* monoclinic MgCd₅S₆ (No. 8): DD-RSH-CAM calculated minimum direct band gap 3.037 eV
* Ti5Mo (P4/mmm): vdW-DF2 DOS within ~0.2 eV of EF 2.177 states/eV per atom
* tetragonal ordered Cs₀.₅Rb₀.₅BrF (No. 107), pressurized to 2 GPa: PBEsol calculated minimum direct band gap 2.523 eV
* monoclinic Ba₂Sn₃O₈ (No. 12), biaxially strained by -0.75% in the (001) plane: HISS calculated minimum direct band gap 5.503 eV, strain energy 0.834 meV/atom, direction-averaged in-plane stress σip (positive for tension) -1.133 GPa
* triclinic MgZnGeSe₃S (No. 1): HSE06 calculated band-gap energy 2.62 eV
* MnTiF6 (Fm-3m), -1% uniaxial strain along [111]: DD-RSH-CAM largest single-site spin moment (m_max) 4.567 μ_B
* CsRb2InBr3Cl (Pm): LDA average electron effective mass 0.57 m₀
* rhombohedral YInCO (No. 166): r2SCAN ΔHf -1.38 eV/atom
* V2Ga (I4/mmm): PBEsol lowest zone-center optical phonon frequency (negative if imaginary) 217.3 cm⁻¹, basal-plane resistivity due to electron-phonon scattering at 300 K 20.64 μΩ-cm, c-axis electron-phonon resistivity at 300 K 101.7 μΩ-cm, dimensionless electron–phonon coupling λel-ph 0.385, electronic mean free path ℓ at 300 K 3.743 nm
* rhombohedral ordered Sc₀.₄In₀.₄Al₀.₂N (No. 166), pressurized to 4.5 GPa: r2SCAN volume per atom 11.1 Å3/atom
* tetragonal W₈Al₃B (No. 89): PBEsol ΔHf 0.12 eV/atom
* tetragonal NaCa₂SbO (No. 123): r2SCAN volume per atom 21.3 Å3/atom
* tetragonal Ti₄CN₃ (No. 139): HSE06 DOS within ~0.2 eV of EF 0.235 states/eV per atom
* rhombohedral ordered In₀.₇₅Al₀.₂₅P₀.₂₅As₀.₇₅ (No. 160), uniaxial strain ε = +3% along [11̄00]: r2SCAN+D4 strain energy 6.501 meV/atom, stress along the uniaxial loading direction (positive for tension) 2.686 GPa
* BaPt2Sn2 (I4/mmm): SevenNet-l3i5 (machine-learned potential) lowest zone-center optical phonon frequency (negative if imaginary) -48.10 cm⁻¹
* trigonal Sc₃N₂ (No. 164), (0001)-plane biaxial strain: +1.5%, cell clamped out of plane: PET-OMat-S (machine-learned potential) lowest zone-center optical phonon frequency (negative if imaginary) 139.5 cm⁻¹
* cubic ZrPt₃B (No. 221): HSE06 lowest zone-center optical phonon frequency (negative if imaginary) -103.0 cm⁻¹
* Hg2Sn2As3Sb (C2): MACE-MPA-0 (machine-learned potential) ΔHf 0.03 eV/atom
* CaTaNO2 (P4mm): LDA volume per atom 12.6 Å3/atom
* orthorhombic Li₂SrSnTe₂Se₂ (No. 42): WC (remark: doubtful: it includes the strain energy of another functional's geometry) enthalpy of mixing ΔH_mix from the I4̄2m end members Li₂SrSnSe₄ and Li₂SrSnTe₄ 12.90 meV/atom
* trigonal MgZn₂SeTe₂ (No. 156): PET-MAD-S 1.6 (machine-learned potential) elastic modulus C44 15.71 GPa, isotropic Poisson ratio (VRH) 0.305, longitudinal wave velocity of the polycrystalline aggregate 3.838 km/s, S-wave velocity of the polycrystalline material 2.031 km/s, elastic Debye temperature θD 222.4 K
* tetragonal Zr₂TiSn (No. 123): OFR2 volume per atom 20.4 Å3/atom
* ZrSnO4 (I41md): MACE-MPA-0 (machine-learned potential) volume per atom 13.1 Å3/atom
* trigonal Hg₃Zn₃SeTe₅ (No. 156): r2SCAN lowest zone-center optical phonon frequency (negative if imaginary) 15.72 cm⁻¹
* Sr2ZnO2Br2 (C2/m): LDA calculated band-gap energy 3.45 eV
* monoclinic ordered CuGaS₀.₅Te₁.₅ (No. 5), biaxially strained by +2% in the (001) plane: N12 calculated minimum direct band gap 0.454 eV
* cubic Fr₂AgGaF₆ (No. 225), biaxially strained by +0.75% in the (111) plane: HSE03 calculated band-gap energy 4.57 eV
* orthorhombic WTa₃C₄ (No. 38): r2SCAN calculated density 11.80 g/cm3, mean nearest-neighbor separation 2.045 Å, lattice constant a 3.383 Å, b lattice parameter 6.746 Å, c 9.555 Å, average distance from the Ta site to its 4 nearest neighbors 2.083 Å
* monoclinic SrPbNb₂O₈ (No. 12): HSE06 average distance from the Pb site to its 6 nearest neighbors 2.148 Å
* SrMg2H6 (P-31m), -2.25% biaxial strain in the (11-20) plane, other dimensions held: optPBE-vdW (remark: without LO-TO splitting) maximum zone-center phonon frequency (no LO-TO splitting) 1384 cm⁻¹
* CsK3NaH5 (Cm): r2SCAN average electron effective mass 0.65 m₀
* cubic Gd₃ScS (No. 221): HSE06 DOS within ~0.2 eV of EF 0.594 states/eV per atom, spin polarization around the Fermi energy -20.31 %, Voigt–Reuss–Hill shear modulus 35.19 GPa, Young's modulus (Voigt–Reuss–Hill average) 87.42 GPa, elastic modulus C11 124.5 GPa, elastic modulus C12 22.46 GPa